Computed values

compound	system	functional	remark	ΔG of reaction (25 °C) [kJ/mol]	change in electronic energy on reaction [kJ/mol]
formation of CH$_3$COOH and SiH$_2$(OH)(OPH$_2$) from CH$_3$C(O)OOH and SiH$_2$(OH)(PH$_2$) in aqueous solution	purely implicit solvation in pure water, undissociated molecules at 1 M	ωB97M-V/SMD//B3LYP-D4	checked against only a few measurements	-402.3	-408.1